Simulation summary

CaPbO4H4 in P2/m, #10, (100) face | r2SCAN+rVV10 | surface energy γ: 0.24 J/m²
Ga2Th in I4_1/amd, #141, (112) face | PBE | surface energy γ: 1.10 J/m²
InHgAs2 in I-42d, #122, (101) face | PBE | surface energy γ: 0.13 J/m²
BaBe2Se3 in Cmcm, (010) surface | r2SCAN+rVV10 | surface energy γ: 0.40 J/m²
BiRh3Sc2 in P4/mmm, #123, (001) face | r2SCAN+rVV10 | surface energy γ: 0.77 J/m²
In3SnBr5 in P21/m, (103) surface | r2SCAN+rVV10 | surface energy γ: 0.16 J/m²
Hf10ScN12 in P-31m, #162, (10-12) face | r²SCAN | surface energy γ: 2.10 J/m²
InAu5K3 in Imma, #74, (011) face | r2SCAN+rVV10 | surface energy γ: 0.67 J/m²